Calculated properties

HSE06 run on low quartz (silicon(IV) oxide), Na interstitial defect paired with substitutional Sn on the Si site, in its lowest form at each charge (remark: the supercell may bias an open shell's anisotropy; depends on the cell's size; not checked against measurements) finished: strain derivative of the formation energy in charge state 0 under tensile biaxial strain in the (001) plane = -140 meV/%, rate of change of the formation energy with uniaxial-stress tensile strain along [100], q = 0, lowest value over orientations = -112 meV/%, strain derivative of the defect formation energy for uniaxial stress along [100] (tensile strain positive), charge state 0, maximum over defect orientations = -38 meV/%
r2SCAN+rVV10 run on H-covered 4H-SiC(0001) face (H:Si = 1:1 in the top layer) after 12.2 H per nm² are replaced by Br, 0.98 nm² cell (remark: a rebuilt layer, which a real surface needn't reach; from a provisional projection; on the hexagonally stacked one of this polytype's two terraces) finished: average ICOHP of the Br-Si bonds for added Br coordinated to 1 Si = -7.22 eV, mean Br-Si bond order (ICOBI) for added Br bonded to 1 Si = 0.95
HSE06 run on cubic ceric oxide, Pd interstitial defect finished: nearest-neighbour Pd–O distance, charge state +4 = 2.02 angstrom, nearest-neighbour Pd–O distance, charge state +2 = 2.04 angstrom, nearest-neighbour Pd–O distance, charge state +1 = 2.23 angstrom, nearest-neighbour Pd–O distance, charge state 0 = 2.39 angstrom, nearest-neighbour Pd–O distance, charge state -1 = 2.38 angstrom
PBEsol ΔSCF on r2SCAN+rVV10 geometries run on Ge(100)-(2×1) slab with one OH at the same end of every dimer in a row and one H at the opposite end, C atom (in CHO; bonded to H and O, and to O of the surface) of reacted CO (turned into CHO2 (with OH from the slab, on Ge)), coverage 0.78 per nm² (remark: not checked against measurements; other products may be lower; less sure, as electrons probably drifted into a level that the hole pulls down) finished: C 1s core-level shift (CLS) from the line of C bound to O in gas-phase CO = -3.89 eV